Relaxed structures from a DFT study of these cases:
- an As vacancy with added 2 H near the interface of Al2O3 on Ga-terminated GaAs(001)
- an As vacancy near the interface of Al2O3 on Ga-terminated GaAs(001)

They can include metastable forms and reference structures, such as a clean host or a free molecule. Learned potentials proposed many of the starting structures, and made any amorphous part.

A periodic cell (Al56As47Ga56H4O95, charge +2, net moment 1 μB), relaxed in r2SCAN:
258
Lattice="11.3358 0 0 0 11.3358 0 -0.0466 0.1965 31.2178" pbc="T T T"
Ga 8.653 8.693 0.158
Ga 2.568 8.817 0.242
Ga 8.16 2.732 0.259
O 1.731 4.089 0.262
Ga 5.783 5.491 0.333
Ga 0.119 11.247 0.311
Ga 5.267 0.465 0.49
Ga 2.857 2.898 0.987
As 9.808 4.282 1.379
As 1.253 7.143 1.47
As 7.054 7.257 1.478
As 9.886 10.048 1.734
As 4.098 10.05 1.705
As 1.328 1.324 1.907
As 6.962 1.45 1.874
As 4.362 4.433 1.96
Ga 8.449 5.729 2.9
Ga 11.212 2.956 2.975
Ga 2.683 5.832 3.025
Ga 11.287 8.523 3.038
Ga 5.6 8.592 2.988
Ga 8.443 0.03 3.184
Ga 5.695 2.955 3.322
Ga 2.775 11.338 3.285
As 1.32 4.335 4.437
As 9.839 7.111 4.431
As 9.84 1.546 4.493
As 4.154 7.213 4.451
As 6.99 9.944 4.516
As 4.193 1.498 4.602
As 7.127 4.424 4.558
As 1.313 9.912 4.571
Ga 11.252 0.085 5.889
Ga 2.723 2.933 5.916
Ga 8.464 2.934 5.944
Ga 11.259 5.734 5.874
Ga 5.578 5.787 5.871
Ga 8.431 8.519 5.881
Ga 5.617 0.061 5.952
Ga 2.775 8.562 5.95
As 1.327 1.485 7.341
As 7.029 1.508 7.34
As 4.178 4.349 7.305
As 9.877 4.325 7.348
As 1.341 7.138 7.331
As 6.994 7.157 7.339
As 9.839 9.98 7.293
As 4.181 9.994 7.356
Ga 2.762 0.072 8.746
Ga 8.455 0.073 8.708
Ga 5.571 2.908 8.723
Ga 2.768 5.743 8.73
Ga 8.417 5.714 8.715
Ga 11.261 8.58 8.716
Ga 11.251 2.895 8.756
Ga 5.594 8.586 8.75
As 1.35 4.317 10.128
As 9.84 7.136 10.118
As 7.037 10.018 10.134
As 4.174 1.484 10.171
As 9.831 1.466 10.19
As 7.01 4.3 10.156
As 4.158 7.187 10.17
As 1.334 9.991 10.18
Ga 2.716 2.894 11.541
Ga 11.277 5.735 11.516
Ga 5.598 5.753 11.515
Ga 8.431 8.568 11.489
Ga 5.637 0.073 11.551
Ga 11.3 0.115 11.603
Ga 8.394 2.866 11.597
Ga 2.716 8.561 11.616
As 9.883 4.288 12.906
As 4.12 4.363 12.878
As 10.019 9.787 12.915
As 1.314 7.078 13.044
As 7.044 7.187 12.953
As 4.202 10.045 12.986
As 1.35 1.522 13.063
As 6.919 1.508 13.079
H 8.941 10.379 14.007
Ga 5.246 8.24 14.19
Ga 5.414 2.98 14.325
Ga 8.53 5.744 14.255
Ga 2.86 0.158 14.443
Ga 11.232 2.967 14.448
Ga 2.764 5.651 14.405
Ga 0.032 8.539 14.53
Ga 8.079 0.309 14.887
As 6.927 4.466 15.497
As 1.558 9.993 15.798
As 1.382 4.266 15.927
As 9.813 7.016 15.878
As 3.958 7.169 15.9
As 9.814 1.659 16.013
As 4.033 1.753 15.952
H 6.916 11.248 16.258
Ga 0.148 0.167 17.015
Ga 8.223 3.242 17.041
Ga 5.536 5.736 17.02
Ga 5.811 0.752 17.201
Ga 0.288 5.974 17.25
Ga 2.313 2.729 17.647
Ga 2.639 8.658 17.715
Ga 8.531 6.508 17.894
O 0.965 7.67 17.895
O 6.995 2.106 17.991
H 4.938 4.635 17.978
O 6.703 6.896 17.998
O 1.259 1.209 18.198
O 8.829 4.571 18.276
O 11.178 10.296 18.424
O 4.348 8.372 18.608
O 4.869 11.298 18.576
O 0.034 5.137 18.889
Al 11.118 8.59 18.857
O 2.797 3.9 19.022
O 9.594 7.586 19.061
O 2.381 9.99 19.202
Al 5.838 7.585 19.513
Al 1.117 11.265 19.558
Al 7.337 2.366 19.71
Al 10.06 4.086 19.655
Al 4.073 9.689 19.814
O 9.082 2.442 20.019
Al 5.113 0.772 20.072
Al 4.356 4.077 20.095
Al 1.403 4.805 20.138
O 6.387 3.817 20.168
O 4.917 6.039 20.213
O 6.832 0.768 20.332
O 0.302 3.223 20.335
O 1.909 6.654 20.31
O 7.344 6.93 20.439
O 6.073 9.322 20.362
O 0.025 8.672 20.635
O 4.33 2.247 20.666
Al 8.898 7.668 20.723
O 10.85 11.377 20.662
O 9.048 4.965 20.911
Al 7.224 5.231 20.892
O 1.836 0.891 20.989
Al 3.487 6.696 21.079
O 8.757 9.393 21.053
O 4.231 11.018 21.136
Al 9.704 1.266 21.19
O 3.89 8.435 21.173
Al 7.319 10.489 21.166
O 3.072 4.683 21.295
Al 0.608 7.135 21.442
Al 0.886 2.238 21.635
O 0.294 5.352 21.628
Al 10.404 9.914 21.567
Al 3.357 1.212 21.836
O 8.562 0.333 22.104
O 9.889 7.168 22.149
Al 5.037 9.264 22.304
Al 10.014 5.279 22.449
O 10.71 1.923 22.517
O 6.772 5.245 22.587
O 2.174 2.737 22.789
O 6.476 10.356 22.787
O 3.558 6.575 22.942
O 6.065 7.879 23.05
Al 2.993 4.483 23.057
O 1.064 7.701 23.057
O 6.675 2.136 23.245
O 9.019 3.876 23.325
O 10.788 9.781 23.278
O 4.005 0.843 23.442
Al 5.387 6.197 23.377
Al 7.232 3.812 23.552
O 4.641 4.391 23.637
O 3.743 9.406 23.62
Al 7.682 0.341 23.701
Al 2.652 7.932 23.848
Al 10.671 7.608 23.862
Al 9.842 2.455 23.971
O 10.681 5.813 24.059
Al 7.184 8.811 24.13
O 1.502 0.701 24.265
Al 5.354 1.607 24.275
O 8.292 10.168 24.48
Al 0.392 10.683 24.479
Al 3.091 10.903 24.466
Al 1.549 2.569 24.621
O 2.035 4.43 24.566
O 8.773 7.791 24.711
O 8.772 1.377 24.797
O 11.161 3.067 24.933
O 1.778 9.696 25.025
O 5.298 6.297 25.118
O 6.449 0.474 25.177
O 6.82 4.226 25.186
Al 5.016 4.452 25.446
Al 10.866 4.775 25.427
O 4.693 2.641 25.513
O 2.316 7.182 25.503
Al 9.489 9.395 25.518
O 11.028 8.21 25.563
O 6.144 8.954 25.636
O 10.611 10.794 25.827
O 4.006 11.404 25.932
Al 2.239 5.453 26.04
O 9.387 5.132 26.335
Al 1.336 8.479 26.258
Al 7.806 1.142 26.401
O 2.034 2.302 26.377
Al 5.859 7.341 26.384
Al 5.66 10.526 26.379
Al 8.951 7.095 26.524
Al 3.714 1.736 26.612
Al 7.612 4.564 26.748
O 3.746 4.85 26.66
O 0.624 5.209 26.753
O 7.336 6.504 26.859
O 7.933 2.771 27.019
O 8.868 8.917 27.097
O 4.604 7.231 27.603
Al 10.551 11.099 27.56
O 6.698 11.489 27.592
O 9.085 0.689 27.794
Al 0.868 2.305 27.783
O 6.032 4.513 27.798
O 2.092 9.023 27.773
O 4.827 9.837 27.846
O 0.713 0.559 28.027
O 10.672 3.16 27.987
O 9.96 6.923 27.994
Al 10.397 5.173 28.108
O 4.351 1.67 28.227
Al 4.491 5.534 28.278
Al 9.014 2.637 28.419
Al 3.745 8.536 28.408
O 11.012 9.699 28.503
O 8.604 4.508 28.723
Al 9.658 8.553 28.771
Al 4.81 11.301 28.788
Al 1.423 10.355 28.931
O 1.864 2.845 29.128
O 3 5.408 29.111
Al 7.687 11.45 29.212
Al 6.931 4.844 29.294
O 3.018 11.291 29.31
Al 3.136 1.722 29.544
O 0.081 5.334 29.595
O 5.662 6.015 29.738
O 8.425 9.839 29.707
Al 1.702 4.58 29.805
O 8.279 1.842 29.87
O 3.531 8.489 30.088
O 6.008 11.441 30.08
H 10.764 0.948 30.391
O 9.777 7.722 30.47
O 1.164 10.131 30.71
O 6.9 4.215 30.93
O 3.945 1.971 31.064
Ga 10.846 6.259 31.144

A periodic cell (Al56As47Ga56H4O95, charge +3), relaxed in r2SCAN:
258
Lattice="11.3358 0 0 0 11.3358 0 -0.0466 0.1965 31.2178" pbc="T T T"
Ga 8.651 8.704 0.143
Ga 8.152 2.74 0.237
Ga 2.568 8.823 0.214
O 1.696 4.085 0.294
Ga 5.78 5.51 0.309
Ga 0.122 11.251 0.293
Ga 5.266 0.472 0.474
Ga 2.855 2.898 0.977
As 9.813 4.29 1.357
As 1.255 7.15 1.453
As 7.061 7.267 1.475
As 4.098 10.054 1.69
As 9.892 10.053 1.728
As 1.335 1.317 1.906
As 6.965 1.457 1.865
As 4.364 4.441 1.943
Ga 11.217 2.97 2.95
Ga 8.461 5.739 2.883
Ga 2.681 5.841 3.001
Ga 11.297 8.53 3.025
Ga 5.608 8.602 2.974
Ga 8.45 0.04 3.172
Ga 5.7 2.962 3.304
Ga 2.787 11.338 3.282
As 1.334 4.334 4.412
As 9.862 7.109 4.414
As 4.171 7.208 4.424
As 9.863 1.549 4.472
As 7.15 4.419 4.536
As 7.009 9.941 4.5
As 4.215 1.493 4.587
As 1.336 9.9 4.559
Ga 11.269 0.089 5.882
Ga 2.74 2.937 5.905
Ga 8.487 2.941 5.944
Ga 11.279 5.736 5.875
Ga 5.598 5.791 5.862
Ga 8.455 8.521 5.877
Ga 5.638 0.054 5.952
Ga 2.799 8.553 5.951
As 1.363 1.473 7.314
As 7.074 1.486 7.315
As 4.214 4.337 7.276
As 9.912 4.321 7.34
As 1.381 7.12 7.315
As 7.032 7.142 7.317
As 4.216 9.97 7.343
As 9.88 9.965 7.273
Ga 2.785 0.057 8.747
Ga 8.495 0.061 8.716
Ga 5.615 2.899 8.708
Ga 2.81 5.732 8.74
Ga 8.455 5.726 8.739
Ga 11.303 8.572 8.722
Ga 11.296 2.892 8.759
Ga 5.629 8.562 8.764
As 4.229 1.461 10.122
As 1.409 4.295 10.119
As 7.047 4.282 10.129
As 9.899 7.139 10.118
As 7.098 9.977 10.112
As 9.899 1.444 10.165
As 4.209 7.149 10.167
As 1.388 9.96 10.169
Ga 2.778 2.857 11.539
Ga -0.007 5.723 11.528
Ga 8.474 8.546 11.538
Ga 5.657 11.361 11.52
Ga 8.452 2.864 11.57
Ga 5.639 5.715 11.555
Ga 2.791 8.555 11.644
Ga 0.014 11.408 11.615
As 4.187 4.275 12.89
As 9.957 4.251 12.901
As 7.083 7.126 12.912
As 1.421 1.492 13.042
As 6.975 1.471 13.008
As 1.341 7.099 13.024
As 9.929 9.915 12.999
As 4.292 9.981 12.957
Ga 8.738 0.304 14.172
Ga 8.575 5.714 14.243
Ga 2.988 0.149 14.41
Ga 5.501 2.934 14.427
Ga 2.756 5.586 14.374
Ga 5.712 8.557 14.372
Ga -0.012 2.949 14.481
Ga 0.055 8.616 14.524
H 6.681 9.38 15.262
As 7.08 4.374 15.539
As 4.255 7.014 15.588
As 1.732 9.929 15.747
As 9.905 7.039 15.818
As 9.921 1.456 15.904
As 4.17 1.628 16.003
As 1.379 4.314 15.973
H 6.877 10.756 16.829
Ga 8.288 2.967 17.03
Ga 5.688 5.705 17.02
Ga 0.33 11.425 16.998
Ga 3.007 8.222 17.236
Ga 5.861 0.463 17.345
Ga 0.25 6.054 17.386
Ga 2.415 2.735 17.623
Ga 8.451 7.243 17.7
O 1.263 7.655 17.849
O 6.987 1.956 17.995
H 4.976 4.694 17.951
O 6.646 7.078 17.958
O 1.322 1.254 18.172
O 9.022 4.109 18.197
O 11.26 10.364 18.439
O 4.284 8.426 18.571
O 4.652 11.272 18.695
O 2.865 3.885 19.01
O 0.048 5.164 18.957
O 9.566 7.559 19.037
Al 0.732 8.887 19.044
O 2.137 9.979 19.467
Al 10.052 3.99 19.625
Al 5.792 7.623 19.582
Al 1.047 11.45 19.627
Al 7.341 2.325 19.698
Al 3.901 9.729 19.777
O 9.045 2.365 20.147
O 6.368 3.798 20.131
Al 4.362 4.054 20.138
Al 5.07 0.736 20.167
Al 1.391 4.789 20.169
O 4.858 6.039 20.182
O 6.792 0.725 20.346
O 0.298 3.192 20.315
O 1.845 6.659 20.343
O 7.296 6.916 20.448
O 6.064 9.323 20.386
Al 8.895 7.631 20.653
O 0.061 8.635 20.669
O 10.833 11.361 20.719
O 4.325 2.236 20.754
O 9.048 4.926 20.882
Al 7.24 5.206 20.859
O 1.804 0.988 21.029
Al 3.441 6.686 21.07
O 3.878 8.414 21.111
O 8.746 9.348 21.085
Al 7.317 10.455 21.189
O 4.163 10.981 21.218
Al 9.677 1.219 21.28
O 3.034 4.671 21.293
Al 0.525 7.073 21.493
Al 10.402 9.85 21.555
Al 0.847 2.309 21.696
O 0.319 5.262 21.71
Al 3.313 1.235 21.899
O 9.917 7.122 22.097
O 8.524 0.289 22.154
Al 4.979 9.293 22.256
Al 9.99 5.238 22.441
O 10.693 1.921 22.573
O 6.737 5.219 22.555
O 2.147 2.765 22.845
O 6.447 10.331 22.817
O 3.514 6.566 22.932
O 6.007 7.88 23.031
Al 2.94 4.521 23.069
O 1.023 7.664 23.095
O 6.649 2.123 23.251
O 8.988 3.864 23.333
O 10.747 9.745 23.294
Al 5.365 6.198 23.352
O 3.971 0.848 23.488
Al 7.202 3.803 23.534
O 4.597 4.389 23.626
O 3.688 9.4 23.6
Al 7.644 0.346 23.726
Al 10.626 7.604 23.873
Al 2.616 7.922 23.85
Al 9.814 2.464 24.013
O 10.618 5.808 24.068
Al 7.121 8.85 24.086
O 1.472 0.7 24.28
Al 5.326 1.622 24.286
O 8.238 10.184 24.524
Al 0.359 10.676 24.471
Al 3.058 10.891 24.481
Al 1.525 2.574 24.647
O 2 4.454 24.597
O 8.758 7.805 24.688
O 8.736 1.387 24.827
O 11.139 3.072 24.97
O 1.74 9.695 25.041
O 5.267 6.291 25.1
O 6.41 0.491 25.202
O 6.78 4.213 25.173
Al 4.972 4.458 25.422
Al 10.86 4.788 25.436
O 4.659 2.65 25.522
O 2.307 7.189 25.522
Al 9.452 9.396 25.51
O 10.992 8.186 25.595
O 6.102 8.954 25.621
O 10.582 10.791 25.825
O 3.971 11.389 25.958
Al 2.225 5.467 26.058
Al 1.306 8.475 26.266
Al 7.773 1.157 26.413
O 2.018 2.305 26.399
O 9.374 5.122 26.355
Al 5.837 7.339 26.36
Al 5.635 10.52 26.371
Al 8.945 7.097 26.511
Al 3.695 1.729 26.616
Al 7.583 4.571 26.715
O 3.734 4.859 26.682
O 0.609 5.226 26.778
O 7.323 6.501 26.825
O 7.921 2.787 27.04
O 8.844 8.914 27.1
O 4.596 7.223 27.603
Al 10.528 11.097 27.553
O 6.66 11.5 27.612
O 9.057 0.683 27.809
Al 0.857 2.301 27.797
O 6.049 4.521 27.822
O 2.081 9.018 27.783
O 4.829 9.829 27.856
O 0.692 0.556 28.034
O 10.67 3.159 28.005
O 9.932 6.918 28.006
Al 10.395 5.174 28.111
O 4.347 1.683 28.229
Al 4.512 5.529 28.283
Al 9.009 2.656 28.431
Al 3.744 8.536 28.403
O 10.997 9.701 28.504
O 8.641 4.508 28.788
Al 9.645 8.553 28.753
Al 4.835 11.315 28.763
Al 1.417 10.361 28.91
O 1.847 2.829 29.158
O 3.083 5.336 29.207
Al 7.689 11.456 29.204
Al 6.964 4.872 29.298
O 3.024 11.286 29.307
Al 3.137 1.715 29.54
O 0.11 5.353 29.59
O 5.718 6.071 29.734
O 8.416 9.843 29.714
Al 1.714 4.565 29.825
O 8.28 1.845 29.882
O 3.535 8.456 30.089
O 6.008 11.449 30.087
H 10.755 0.975 30.405
O 9.778 7.731 30.475
O 1.162 10.137 30.701
O 6.888 4.226 30.937
O 3.936 1.971 31.071
Ga 10.847 6.272 31.114

A periodic cell (Al56As47Ga56H4O95, charge +2, net moment 1 μB), relaxed in r2SCAN:
258
Lattice="11.3358 0 0 0 11.3358 0 -0.0466 0.1965 31.2178" pbc="T T T"
Ga 8.161 2.739 0.247
Ga 8.659 8.701 0.151
Ga 2.573 8.82 0.222
O 1.719 4.089 0.278
Ga 5.788 5.504 0.321
Ga 0.128 11.251 0.3
Ga 5.272 0.469 0.481
Ga 2.864 2.9 0.979
As 9.819 4.286 1.364
As 1.263 7.146 1.457
As 7.069 7.261 1.475
As 4.107 10.05 1.69
As 9.899 10.051 1.729
As 1.343 1.319 1.903
As 6.973 1.452 1.866
As 4.373 4.435 1.95
Ga 8.468 5.732 2.889
Ga 11.226 2.962 2.957
Ga 2.693 5.837 3.009
Ga 11.305 8.526 3.028
Ga 5.616 8.597 2.976
Ga 8.458 0.036 3.176
Ga 5.711 2.956 3.311
Ga 2.795 11.336 3.278
As 1.339 4.334 4.418
As 9.865 7.109 4.417
As 4.177 7.21 4.431
As 9.865 1.549 4.478
As 7.153 4.419 4.542
As 7.012 9.94 4.502
As 4.218 1.492 4.59
As 1.339 9.905 4.559
Ga 11.276 0.086 5.88
Ga 2.749 2.934 5.905
Ga 8.494 2.938 5.944
Ga 11.285 5.734 5.873
Ga 5.605 5.788 5.862
Ga 8.459 8.519 5.876
Ga 2.804 8.555 5.946
Ga 5.643 0.052 5.95
As 1.362 1.479 7.317
As 7.071 1.491 7.318
As 4.213 4.343 7.281
As 9.911 4.327 7.342
As 1.38 7.127 7.315
As 7.031 7.147 7.321
As 4.214 9.976 7.346
As 9.878 9.971 7.274
Ga 2.787 0.061 8.741
Ga 8.497 0.062 8.709
Ga 5.616 2.901 8.703
Ga 2.811 5.737 8.733
Ga 8.458 5.729 8.733
Ga 11.305 8.576 8.714
Ga 11.299 2.896 8.754
Ga 5.63 8.565 8.758
As 4.223 1.471 10.124
As 1.406 4.306 10.12
As 7.043 4.292 10.128
As 9.896 7.149 10.118
As 7.093 9.987 10.112
As 9.894 1.453 10.164
As 4.204 7.158 10.168
As 1.384 9.969 10.168
Ga 2.776 2.864 11.531
Ga -0.008 5.731 11.518
Ga 5.637 5.722 11.544
Ga 8.471 8.552 11.527
Ga 5.654 11.367 11.511
Ga 0.012 0.081 11.604
Ga 8.45 2.872 11.558
Ga 2.79 8.563 11.633
As 4.182 4.285 12.888
As 9.951 4.263 12.898
As 7.075 7.139 12.91
As 1.416 1.502 13.041
As 6.969 1.482 13.005
As 1.337 7.11 13.022
As 9.924 9.925 12.995
As 4.285 9.994 12.956
Ga 8.731 0.311 14.159
Ga 8.567 5.724 14.227
Ga 2.983 0.157 14.396
Ga 5.502 2.945 14.415
Ga 2.753 5.596 14.36
Ga 5.706 8.567 14.361
Ga -0.016 2.956 14.466
Ga 0.056 8.628 14.511
H 6.665 9.391 15.262
As 7.083 4.381 15.538
As 4.251 7.019 15.589
As 1.73 9.942 15.747
As 9.904 7.048 15.81
As 9.916 1.461 15.896
As 4.169 1.636 15.997
As 1.375 4.323 15.966
H 6.876 10.753 16.846
Ga 8.287 2.965 17.017
Ga 5.69 5.711 17.008
Ga 0.326 11.436 16.986
Ga 3.003 8.229 17.223
Ga 5.853 0.467 17.332
Ga 0.248 6.058 17.374
Ga 2.416 2.745 17.606
Ga 8.449 7.269 17.681
O 1.258 7.661 17.849
O 6.981 1.957 17.991
H 4.987 4.707 17.959
O 6.646 7.09 17.956
O 1.319 1.265 18.169
O 9.005 4.096 18.208
O 11.253 10.378 18.437
O 4.279 8.43 18.571
O 4.649 11.269 18.692
O 2.857 3.892 19.008
O 0.041 5.17 18.953
O 9.557 7.575 19.03
Al 0.724 8.899 19.031
O 2.13 9.989 19.465
Al 1.044 0.125 19.616
Al 10.05 3.994 19.621
Al 5.791 7.628 19.571
Al 7.345 2.333 19.688
Al 3.891 9.735 19.769
O 6.368 3.802 20.131
Al 4.362 4.06 20.127
Al 5.073 0.739 20.156
O 9.044 2.368 20.154
Al 1.393 4.791 20.155
O 4.861 6.047 20.181
O 6.794 0.729 20.345
O 0.296 3.197 20.313
O 1.847 6.657 20.339
O 7.295 6.921 20.448
O 6.063 9.324 20.396
Al 8.893 7.637 20.646
O 4.326 2.238 20.744
O 0.062 8.638 20.662
O 10.835 11.366 20.72
O 9.048 4.931 20.88
Al 7.241 5.211 20.854
O 1.804 0.994 21.025
Al 3.442 6.691 21.065
O 3.867 8.421 21.11
O 8.747 9.354 21.086
Al 7.319 10.462 21.188
O 4.164 10.987 21.214
Al 9.678 1.223 21.282
O 3.04 4.675 21.291
Al 0.528 7.075 21.484
Al 10.406 9.852 21.549
Al 0.85 2.315 21.692
O 0.321 5.266 21.706
Al 3.317 1.237 21.889
O 9.918 7.128 22.091
O 8.525 0.294 22.156
Al 4.984 9.297 22.243
Al 9.993 5.243 22.435
O 10.698 1.924 22.573
O 6.741 5.224 22.552
O 2.148 2.771 22.843
O 6.45 10.336 22.818
O 3.518 6.57 22.929
O 6.009 7.885 23.027
Al 2.945 4.525 23.066
O 1.026 7.668 23.088
O 6.652 2.128 23.251
O 8.991 3.868 23.33
Al 5.369 6.203 23.347
O 10.751 9.749 23.288
O 3.973 0.855 23.481
Al 7.206 3.808 23.532
O 4.602 4.393 23.625
O 3.693 9.405 23.595
Al 7.647 0.351 23.726
Al 2.619 7.928 23.844
Al 10.628 7.608 23.867
Al 9.817 2.469 24.011
O 10.621 5.812 24.063
Al 7.12 8.86 24.081
O 1.475 0.703 24.277
Al 5.328 1.626 24.283
O 8.241 10.188 24.523
Al 0.363 10.68 24.467
Al 3.063 10.896 24.474
Al 1.529 2.58 24.643
O 2.004 4.459 24.594
O 8.763 7.81 24.683
O 8.741 1.39 24.824
O 11.143 3.078 24.967
O 1.744 9.697 25.033
O 5.275 6.296 25.095
O 6.413 0.495 25.198
O 6.788 4.218 25.172
Al 4.981 4.463 25.421
Al 10.864 4.794 25.432
O 4.664 2.654 25.521
O 2.311 7.194 25.516
Al 9.456 9.399 25.507
O 10.997 8.19 25.588
O 6.105 8.96 25.618
O 10.588 10.792 25.822
O 3.975 11.394 25.951
Al 2.23 5.472 26.058
O 9.378 5.127 26.349
Al 1.309 8.479 26.261
Al 7.78 1.156 26.413
O 2.021 2.308 26.394
Al 5.844 7.343 26.355
Al 5.638 10.526 26.371
Al 8.949 7.101 26.509
Al 3.698 1.733 26.614
Al 7.59 4.573 26.719
O 3.741 4.864 26.672
O 0.611 5.231 26.773
O 7.327 6.506 26.823
O 7.922 2.786 27.036
O 8.849 8.917 27.097
O 4.605 7.23 27.598
Al 10.534 11.097 27.551
O 6.67 11.498 27.607
O 9.065 0.686 27.803
Al 0.859 2.303 27.794
O 6.048 4.524 27.814
O 2.084 9.022 27.775
O 4.828 9.835 27.851
O 0.697 0.558 28.028
O 10.671 3.161 28
O 9.936 6.922 28.002
Al 10.394 5.178 28.111
O 4.35 1.682 28.227
Al 4.509 5.537 28.279
Al 9.01 2.655 28.429
Al 3.744 8.538 28.4
O 11.001 9.701 28.5
O 8.632 4.511 28.77
Al 9.647 8.555 28.758
Al 4.83 11.314 28.77
Al 1.419 10.36 28.915
O 1.855 2.836 29.146
O 3.051 5.368 29.163
Al 7.691 11.456 29.207
Al 6.955 4.864 29.298
O 3.022 11.291 29.303
Al 3.139 1.719 29.541
O 0.102 5.35 29.591
O 5.699 6.051 29.737
O 8.421 9.842 29.711
Al 1.713 4.574 29.815
O 8.283 1.846 29.878
O 3.534 8.468 30.083
O 6.011 11.447 30.083
H 10.766 0.966 30.399
O 9.783 7.73 30.471
O 1.166 10.134 30.7
O 6.896 4.222 30.934
O 3.946 1.972 31.065
Ga 10.852 6.269 31.127
